DFT results

When the band of the Si-O stretch of OH bonded to Hf and Si (mixed with the bend of OH bonded to Si; motion of the slab's own bonds; 2 modes per cell) at the reacting site after the step O-HfCl3* + H2 → O-HfHCl2* + HCl (earlier: HfCl4 binds at O-H and loses Cl as HCl) on α-cristobalite SiO2(101) with 4.9 single silanols per nm² (1.6 nm² cell) is calculated with HSE06-D3(BJ) (remark: the product may have lower forms), the mean length of the bonds involved in the stretch is 1.672 Å.